Calculated properties

Within r²SCAN, the Σ5 (670)/(9-20)[001] asymmetric tilt grain boundary in fcc Al is found to have a distance of closest approach between Al atoms of 2.54 Å.